Computed values

With PBE+U, we obtain for Ge3MnNa2O9 [P6_3/m] a theoretical k-mesh bandgap (can be wider than the actual bandgap, values under 0.1 eV given as 0) of 2.34 eV.

With DFT (r2SCAN), we obtain for BaHoMn2O6 [Cmmm] (remark: 4f levels left out) a theoretical k-mesh bandgap (can be wider than the actual bandgap, values under 0.1 eV given as 0) of 0.00 eV.

With DFT (r2SCAN), we obtain for O6SrTlV2 [P4/mmm] a theoretical k-mesh bandgap (can be wider than the actual bandgap, values under 0.1 eV given as 0) of 0.00 eV.

With DFT-PBE, we obtain for Co2ErPb7 [I4/mmm] (remark: 4f levels left out) a theoretical k-mesh bandgap (can be wider than the actual bandgap, values under 0.1 eV given as 0) of 0.00 eV.

Calculations on AlF6NaNi [P321] with PBE+U yield a theoretical k-mesh bandgap (can be wider than the actual bandgap, values under 0.1 eV given as 0) of 5.64 eV.

Calculations on BiMnMoO6 [C2] with DFT (r2SCAN) yield a theoretical k-mesh bandgap (can be wider than the actual bandgap, values under 0.1 eV given as 0) of 0.42 eV.

With DFT (r2SCAN), we obtain for B2CaNi2O7 [R-3c] a theoretical k-mesh bandgap (can be wider than the actual bandgap, values under 0.1 eV given as 0) of 1.16 eV.

Calculations on Mg2CrIr5C2 [P4/mbm] with DFT-PBE yield a theoretical k-mesh bandgap (can be wider than the actual bandgap, values under 0.1 eV given as 0) of 0.00 eV.

Calculations on CoF5Rb3 [P4/mbm] with PBE+U yield a theoretical k-mesh bandgap (can be wider than the actual bandgap, values under 0.1 eV given as 0) of 3.14 eV.

With PBE+U, we obtain for GeNi2O7Sr2 [P2_1] a theoretical k-mesh bandgap (can be wider than the actual bandgap, values under 0.1 eV given as 0) of 1.65 eV.

Calculations on CaTa2V2O11 [R-3m] with DFT (r2SCAN) yield a theoretical k-mesh bandgap (can be wider than the actual bandgap, values under 0.1 eV given as 0) of 2.89 eV.

Calculations on TaNbV2Ni2 [Amm2] with DFT-PBE yield a theoretical k-mesh bandgap (can be wider than the actual bandgap, values under 0.1 eV given as 0) of 0.00 eV.